{"compound": "amorphous InGaZnO₄ with a low mass density of 5.24 g cm⁻³", "system": "In atom (bonded to 5 O at 2.06 to 2.27 Å) (the lower in coupling of 2 such), defect-free quenched configuration #5", "method": "LAK on r²SCAN geometries", "remark": "such values missed their lab check, which had only other elements; a learned potential made the glass", "nuclear quadrupole interaction constant C_Q(¹¹⁵In) [MHz]": 104}